| compound | case | functional | quadrupole coupling eQVzz/h of ⁶⁹Ga [MHz] | net spin on the atom (in its Voronoi cell) [electrons] |
|---|---|---|---|---|
| gallium nitride | pair made of an Al-on-Ga substitution and a Zn-on-Ga substitution, charge 0, spin 1/2, about C1 symmetry, nucleus: Ga with 4 N at 1.93 to 1.96 Å, 1.95 Å from the atom with the most spin, the highest in isotropic coupling's size of 3 such | PBEsol on HSE06 geometries | 10.2 | -0.001 |